Calculated properties

Li₂SiS₃ [Cmc2₁] by r2SCAN, averaged at 300 K -> average hole effective mass 1.44 m_e